Simulation summary

When monoclinic KCdPO4 in Cc is calculated with DFT (r2SCAN), the formation energy is -2.19 eV/atom.
We ran DFT (r2SCAN) on H|Ge1Si1|H at +1% strain with 8.4×10¹² holes per cm² and found that its electric-field-induced band gap shift is 17 meV, its gate bias is -0.903 V and its capacitance-equivalent SiO₂ thickness is 1.73 nm.
We ran DFT (PBE) on BaAgP in P63/mmc and found that its density is 5.78 g cm⁻³, its ΔE vs. competing phases is -67 meV per atom and its cohesive energy is 3.40 eV/atom.
We ran DFT (r2SCAN) on monoclinic CaLa2PtGe2 in C2/m and found that its net magnetization is 0.00 μ_B/atom.
We ran r²SCAN+rVV10 on Y3SbAs2 in P-3m1 and found that its density is 5.72 g cm⁻³, its ΔE vs. competing phases is 17 meV per atom, its cohesive energy is 5.33 eV/atom and its Fermi-level density of states is 0.11 per eV per atom.
We ran DFT (r2SCAN) on Y2O2(SeO3) in P-1 and found that its density is 4.52 g cm⁻³, its ΔE vs. competing phases is 21 meV per atom and its cohesive energy is 5.90 eV/atom.
We ran r²SCAN+U on rhombohedral BaCu2MnO6 in R-3 (remark: the magnetic order is undecided) and found that its largest atomic magnetic moment is 2.69 μ_B, its volume magnetization μ_0M is 0.09 T and its ferromagnetic stabilization energy relative to the lowest competing magnetic order is -46 meV per magnetic atom.
When zircon-type thorium orthosilicate is calculated with DFT (r2SCAN), the calculated bandgap is 5.62 eV.
We ran DFT (r2SCAN) on TcMn3Sb2 in P-4m2 and found that its largest atomic magnetic moment is 4.01 μ_B, its volume magnetization μ_0M is 0.47 T, its absolute DOS spin polarization at E_F is 26 % and its ferromagnetic stabilization energy relative to the lowest competing magnetic order is -55.2 meV per magnetic atom.
We ran r²SCAN+rVV10 on Li4Sc5Po6Te4 in P-3m1 and found that its formation energy is -1.18 eV/atom.
We ran DFT (r2SCAN) on orthorhombic samarium(III) fluoride and found that its density is 6.71 g cm⁻³ and its ΔE vs. competing phases is -1061 meV per atom. Experimentally, it has a density of 6.64 g/cm³ (YF3 type, after shock compression).
We ran DFT (r2SCAN) on hexagonal GdPt3 in P6_3/mmc and found that its calculated bandgap is 0.00 eV.
We ran r²SCAN, for its lowest face on trigonal CuNbF6 in P312 and found that its E_vac − E_VBM for this surface is 5.61 eV.
We ran DFT (r2SCAN) on rhombohedral Cs6Al4O9 in R-3m and found that its net magnetization is 0.00 μ_B/atom.
We ran DFT (r2SCAN) on monoclinic HoWO4Cl in C2/m and found that its depth of the electron polaron state below the conduction band minimum is 2.12 eV, its electron self-trapping energy is 0.76 eV and its depth of the self-trapped electron level on W is 2.12 eV.
We ran DFT (PBEsol) on the La contact on GaP(110) with 3 monolayers of Si in between and found that its decimal logarithm of the density of states at the middle of the band gap is 13.39 per eV and cm² and its work of separation per unit area is 2.82 J m-2.